LaPtAuSi2 in P4/nmm, (100) surface, 10.8 Å film by r2SCAN+SOC (remark: doubtful: it includes the strain energy of another functional's geometry) -> surface energy per unit area 1.37 J m-2